Calculated properties

According to DFT (PBEsol), a (100) film of YMn2GeSi (about 8 Å thick, with Fe for the outermost Mn) has a magnetization M of 0.67 μB per atom.
According to HSE06 hybrid DFT, Sr substituting for Na in Na3Ca3InP4 (P63mc) (1 in 12) (remark: doubtful: it includes the strain energy of another functional's geometry) has a substitution energy E_sub of 0.05 eV.
At the HSE12s level, the Na2BaSiSe4(1 0 0) surface (I-42m) (3.7 Å thick) shows a calculated energy gap of 2.64 eV.
According to r²SCAN+D4, a Ga-on-Hg substitution in ordered Mg0.75Hg0.25Te (P-43m) (substitution level 1/4) has a net μ_spin per cell of 0.926 Bohr magnetons and a largest local spin magnetic moment μ_spin of 0.210 Bohr magnetons.
At the LDA+U level, Y2Ni2O5 (P42/m) shows a V/N of 10.7 A^3/atom.
At the HSE06 hybrid DFT level, the ordered InAs0.2Sb0.8(11-20) surface (R-3m) (6.3 Å thick) shows a workfunction of 4.09 eV.
At the HISS level, PdNiIn3 (P-3m1) shows a density of states N(E) averaged over approximately E_F ± 0.2 eV of 0.243 states/eV per atom.
At the r2SCAN meta-GGA level, a Sc-on-U substitution (site 1 of 4) in U4B3C5 (Pmm2) (12.5% Sc substitution) shows a density of states N(E) averaged over approximately E_F ± 0.4 eV of 1.018 states/eV per atom.
According to r2SCAN meta-GGA, the Ca4AgCuN2(1 1 0) surface (Amm2) (5.7 Å thick) (remark: doubtful: the gap is so narrow that the bands may be crossed or inverted) has a calculated E_g^dir of 0.049 eV.
At the DFT (PBEsol) level, CaMn2Bi2 (P21/m) (remark: not the ground state) shows a magnetization M of 1.35 μB per atom.
According to HSEsol, the Al4HfZr2C6(10-11) surface (R-3m) (8.6 Å thick) has a density of states N(E) averaged over approximately E_F ± 0.2 eV of 0.202 states/eV per atom.
At the HSE06+SOC level, an Y-on-Mg substitution in magnesium cyanamide (MgCN2) (R-3m) (substitution level 1/16) (remark: doubtful: the k-mesh, or the interpolation on it, may be too coarse) shows a calculated widest gap in the density of states around E_F of 4.351 eV, a net μ_spin per cell of 0.996 Bohr magnetons and a largest local spin magnetic moment μ_spin of 0.320 Bohr magnetons.
According to HSE12s, S substituting for Te in Pd3Te4 (Fd-3m) (12.5% S) has a density of states N(E) averaged over approximately E_F ± 0.4 eV of 0.427 states/eV per atom.
According to GAM, InAlGa2P3Sb (Pm) has a Vickers hardness H_V from an empirical formula of 6.104 GPa, a longitudinal wave velocity of the polycrystalline aggregate of 5.233 km s⁻¹, a v_t (polycrystal) of 3.101 km s⁻¹ and an elastic-constant Debye temperature T_D of 352.1 K.
According to DFT (PBEsol), the Cu3SbTe4(1 0 0) surface (I-42m) (9.0 Å thick) has a workfunction of 4.90 eV.
At the BEEF-vdW level, the (10-10) surface of Hf5In (P-62m) (4.7 Å film) shows a workfunction of 3.65 eV.
According to DFT (PBEsol), a neutral vacancy on the Pt sublattice (5-fold site) in Ca2RuPt3Si4 (P-4m2) (30-atom cell, chemical potentials of the pure elements) has a ΔE_f of 2.84 eV.
According to HISS, the low-temperature orthorhombic sodium cyanide(0 0 1) surface (Pmmn) (4.9 Å thick) has a calculated E_g^dir of 7.529 eV.
At the DFT (PBEsol) level, an Au-on-Pd substitution in Zr3PtPd2Al3 (P31m) (substitution level 1/6) shows a substitution energy E_sub of 0.13 eV.
At the rev-vdW-DF2 level, the Y3Ru2Au(1 1 0) surface (P4/mmm) (12.0 Å thick) (remark: doubtful: it includes the strain energy of another functional's geometry) shows a surface energy γ of 1.56 J/m².
At the r²SCAN+SOC level, the (100) surface of Zr3S (I-4) (10.7 Å film) shows a workfunction of 3.30 eV.
According to HISS, a (10-10) film of YNb2B6 (about 14 Å thick ({11-20} on the underlying hexagonal axes), with V for the outermost Nb) has a workfunction of 5.77 eV.
According to HSE06 hybrid DFT, La3Y3PSb5 (P1) has a density of states N(E) averaged over approximately E_F ± 0.4 eV of 0.102 states/eV per atom.
According to r2SCAN meta-GGA, a neutral La vacancy in LaOH (R-3m) (24-atom cell, from the pure elements) has a ΔE_f of 11.70 eV.